Calculated properties

## BaSi2 [P4332], +1.5% uniaxial strain along [001]
HSE results
ρ: 4.215 g cm⁻³
average nearest-neighbor distance: 2.753 Å
distance from barium to the closest atom in its first coordination shell: 3.369 Å
longest Ba bond length in the first coordination shell: 3.419 Å
mean lateral strain ε_lat: -0.424 %
experimental value: unstrained BaSi2 (orthorhombic BaSi2 type, Pnma): density = 3.54 g/cm³

## NiCo₃Mo₂ [P-6m2]
GGA-PBEsol results
remark: doubtful
ρ: 9.798 g cm⁻³
average nearest-neighbor distance: 2.507 Å
lattice parameter a: 2.620 Å
c-axis lattice parameter: 12.19 Å
average distance from the Co site to its 12 nearest neighbors: 2.576 Å

## Cu2CdTiS2Se2 [Fmm2]
DFT-LDA results
V/N: 20.6 Å3/atom

## GaPtNiLa [R3m]
SevenNet-0 (machine-learned potential) results
remark: without LO-TO splitting
highest phonon wavenumber at q = 0 (without LO–TO splitting): 214 cm-1

## Al₂HfTi₃C₂ [P3m1]
HSE results
lowest Γ-point phonon frequency excluding acoustic modes (imaginary reported as negative): 83.61 cm-1

## CsKH2I4 [I422]
vdW-DF-cx results
Debye temperature (elastic): 91.69 K

## Sr₂Ca₂SbBiO [I4mm], -1% uniaxial strain along [001]
BLYP results
E_strain: 0.589 meV per atom
uniaxial stress (tension positive): -0.598 GPa

## GeSb₂S₂Te₂ [R3m]
r2SCAN+rVV10 results
lattice parameter a: 4.048 Å
c-axis lattice parameter: 40.10 Å
ρ: 5.561 g cm⁻³
average nearest-neighbor distance: 2.809 Å
distance from sulfur to the closest atom in its first coordination shell: 2.690 Å
longest S bond length in the first coordination shell: 2.904 Å

## AlRu₃Ti₄ [P4/mmm]
PET-OMAD-S (machine-learned potential) results
V/N: 14.5 Å3/atom

## Ga₃NAs₂ [P3m1], +2.4% biaxial strain in the (10-10) plane
DFT-LDA results
lowest Γ-point phonon frequency excluding acoustic modes (imaginary reported as negative): 57.29 cm-1

## Ni₂RhMgC [P4/mmm], on the lattice of MgCoNi2C
OFR2 results
DOS within ~0.2 eV of EF: 0.408 states/eV per atom
largest local magnetic moment (spin contribution): 0.001 Bohr magnetons

## FeInF₆ [P-1]
r2SCAN+rVV10 results
largest local magnetic moment (spin contribution): 4.186 Bohr magnetons

## RhTiAs [F-43m]
GGA-PBEsol results
lowest Γ-point phonon frequency excluding acoustic modes (imaginary reported as negative): 217.6 cm-1
mean high-frequency relative permittivity: 18.55
zero-frequency electronic refractive index (directional average): 4.307
birefringence Δn (ne − no): 0.000

## In₃YN₄ [P-43m]
PET-MAD-S 1.6 (machine-learned potential) results
formation energy per atom: -0.47 eV/atom

## Li2BiSbSe4 [P2/m]
GGA-PBEsol results
lowest Γ-point phonon frequency excluding acoustic modes (imaginary reported as negative): 47.68 cm-1

## magnesium telluride (MgTe) [R3m], +1% biaxial strain in the (0001) plane
MS2 results
calculated minimum direct band gap: 3.009 eV
experimental value: unstrained MgTe (zincblende, F-43m): band gap = 3.4 eV (direct, low temperature)

## IrLu [P6₃/mmc], +2.4% uniaxial strain along [0001], other dimensions held
HSE results
DOS within ~0.2 eV of EF: 0.435 states/eV per atom
Fermi velocity averaged over the Fermi surface: 3.756 10⁵ m/s
E_strain: 7.465 meV per atom
uniaxial stress (tension positive): 4.204 GPa

## HgMg₅S₂Te₄ [P3m1]
HSE results
ρ: 4.128 g cm⁻³
average nearest-neighbor distance: 2.633 Å
lattice parameter a: 4.423 Å
c-axis lattice parameter: 21.29 Å
average distance from the Mg site to its 4 nearest neighbors: 2.682 Å

## Cu₂Pt₂AsPS₄ [Cm]
DFT-LDA results
DOS within ~0.2 eV of EF: 0.071 states/eV per atom

## Ti₂NbHfC₄ [Pmm2]
PET-OMAD-S (machine-learned potential) results
incompressibility: 251 GPa

## In₂As₂STe₅ [R3m]
BEEF-vdW results
formation energy per atom: -0.14 eV/atom

## AuCu₂La [P4/mmm]
vdW-DF3-opt1 results
DOS within ~0.2 eV of EF: 0.565 states/eV per atom
Fermi velocity averaged over the Fermi surface: 5.082 10⁵ m/s

## MgLaNi2As2 [P-3m1]
LDA (VWN) results
calculated E_gap: 0.00 eV

## AgCs₅Br₄ [I4/mmm]
PBEsol+D3(BJ) results
V/N: 44.4 Å3/atom

## CuNb [P2/m]
GGA-PBEsol results
V/N: 14.5 Å3/atom

## AlLaSi₂ [P-3m1]
r²SCAN results
formation energy per atom: -0.56 eV/atom

## In₂Sc₃YN₆ [P3m1]
GGA-PBEsol results
C13: 98.20 GPa
C33: 374.9 GPa
C44: 111.1 GPa
VRH Poisson's ratio: 0.235
speed of sound (longitudinal, polycrystalline): 7.640 km s⁻¹
polycrystalline shear wave velocity: 4.495 km s⁻¹

## NaScSeTe [R3m]
vdW-DF-C09 results
electron effective mass: 0.62 m_0

## Al₄InZn₃La₂ [Amm2]
GGA-PBEsol results
Debye temperature (elastic): 328.4 K

## GaIn₄P₅ [I-4]
DFT-LDA results
electron effective mass: 0.05 m_0

## CoPdPt2Ni4Ge2Si2 [I4mm]
r²SCAN results
formation energy per atom: -0.44 eV/atom

## CdMgSTe [P3m1]
r²SCAN results
lowest Γ-point phonon frequency excluding acoustic modes (imaginary reported as negative): 41.89 cm-1
average κL at 300 K: 8.039 W/mK
κL perpendicular to c at 300 K: 8.283 W/mK
lattice thermal conductivity in the c direction at 300 K: 7.552 W/mK
directionally averaged lattice thermal conductivity at 300 K without isotope scattering: 8.310 W/mK